compound, space group, system, functional, remark, result
w-aluminum nitride, -, "sodium-on-aluminum substitution, charge -1, spin 1/2, about Cs symmetry, nucleus: Na with 4 N at 2.17 to 2.22 Å, part of the defect, 2.22 Å from the atom with the most spin", HSE06, -, quadrupole coupling eQVzz/h of ²³Na 6.27 MHz; field-gradient asymmetry η 0.31; net spin on the atom (in its Voronoi cell) 0.028 electrons; net s spin on the atom (in its PAW sphere) -0.001 electrons; net p spin on the atom (in its PAW sphere) 0.011 electrons
"transfer of an N,N'-diisopropylacetamidinato ligand from Al(iPr-amd)Cl2* to the Al/Ni-terminated NiAl(110) surface, leaving AlCl2*", -, "iPr-amd: N,N'-diisopropylacetamidinate", harmonic transition-state theory on r²SCAN+rVV10//rev-vdW-DF2, the same calculation in rev-vdW-DF2 missed its lab check on barriers, log10 of the reaction probability per collision from the gas (300 °C) -0.5
clean InAs(001) β2(2×4), -, "reaction PH2C(CH3)3(g) → PHC(CH3)3* + H* (dissociative adsorption) at the two atoms of one dimer (bare As and bare As), the dimer is a top one, 2.96 nm² cell", r²SCAN+rVV10, this method missed its lab check on barriers; the adsorbed state is at another site, activation barrier (from the adsorbed state) 1.77 eV
"amorphous multicomponent oxide with In, Ga and Zn cations in a mole ratio of 1:1:4", -, "O atom (bonded to 2 In and 2 Zn; 3.00 Å from the defect) at an O vacancy holding one H (charge +1; as H on metal; the missing O was bonded to 1 In, 1 Ga and 2 Zn; nearest metals Ga at 1.8 Å, Zn at 2.0 Å, In at 2.5 Å, Zn at 2.6 Å and Ga at 3.2 Å)", HSE06 on r²SCAN geometries, such values missed their lab check; a learned potential made the glass, quadrupole coupling C_Q of ¹⁷O -2.43 MHz
the reaction Ru(C6H6)(chd)* → Ru(chd)* + C6H6* on Al-terminated RuAl(100) precovered with 22.3 Ru per nm², -, "1.61 nm² cell, chd: 1,3-cyclohexadiene", harmonic transition-state theory on rev-vdW-DF2, "this method missed its lab check on clean surfaces' barriers; the saddle has no imaginary mode on a rigid slab; the program warned about an electronic state; the search may have missed a lower arrangement of the layer; an earlier saddle may be higher; may be too fast, as any rise to the separated fragments isn't counted", log10 of the reaction probability per collision from the gas (300 °C) 0.0
"amorphous multicomponent oxide with In, Ga and Zn cations in a mole ratio of 1:3:2", -, "Zn atom (bonded to 4 O; 3.92 Å from the defect) at interstitial H (charge -1; as H on metal; nearest metals In at 1.9 Å, Ga at 1.9 Å, Zn at 2.0 Å, Ga at 3.1 Å and Ga at 3.3 Å)", LAK on r²SCAN geometries, such values missed their lab check; a learned potential made the glass; usually not the lowest form at this charge, quadrupole coupling C_Q of ⁶⁷Zn 25.9 MHz
surface reaction SiH3OCH(CH2N(CH3)2)(CH3)(ads) → SiH2OCH(CH2N(CH3)2)(CH3)(ads) + H(ads) on Ni(111), -, -, rev-vdW-DF2, "this method missed its lab check; the path may rise further; it probably has a faster way to split; only an estimate, as no saddle converged", activation barrier from the adsorbed reactant 0.23 eV; energy of the transition state relative to the gas-phase reactant -0.56 eV
substitutional Cl on the O site in amorphous In-Zn-O (In:Zn = 2:1), -, "at an O site originally bonded to Zn at 2.07 Å, Zn at 2.10 Å, In at 2.17 Å, In at 2.32 Å, Fermi level at the conduction band minimum, against ½Cl2 and ½O2", HSE06, a learned potential made the glass; not checked against measurements; one site in one model, formation energy (charge +1) 0.40 eV
the reaction Ir(MeCp)(cod)* → Ir(cyclo[CCH2CH2CHCHCH2CH2CH])(MeCp)* + H* on Ir(111) precovered with 5.6 CO per nm², -, "1.61 nm² cell, cod: 1,5-cyclooctadiene", rev-vdW-DF2, this method missed its lab check on clean surfaces' barriers, activation barrier from the adsorbed reactant 0.65 eV
Ga3AlP4, "P-43m, No. 215", "carbon-on-gallium substitution, an ordered alloy", r²SCAN with HSE06 band edges, a charge may not be stable; this method missed its lab check on levels, zero phonon line (hole capture at charge 0) 1.39 eV; relaxation energy (hole capture at charge 0) 0.70 eV; mean phonon energy (hole capture at charge 0) 23 meV; lower bound on the Huang Rhys factor (hole capture at charge 0) 30.5; classical barrier to nonradiative capture (hole capture at charge 0) 0.17 eV; emission width at 300 K (hole capture at charge 0) 0.46 eV
Si2N2O, Cmc21, "N on O's site next to O on N's site, in its lowest form at each charge", DD-r²SCAN, not checked against measurements, "relaxation volume (charge +1, Fermi level at the valence band top) -1.8 Å³; relaxation volume (charge +1, Fermi level at the conduction band bottom) 8.3 Å³"
H_i in the interfacial region of HfO2 on Si(001), -, "0.1 Å into the amorphous HfO2 from interface 2, the lower (001) face of Si against HfO2, bonded to 1 O at charge +1, bonded to 1 H at charge -1, Fermi level at the VBM of Si, against H2 molecules", HISS, one site in one model; the defect moves or rebonds away from this site; its depth differs with its charge; not checked against measurements, formation energy (charge -1) 1.60 eV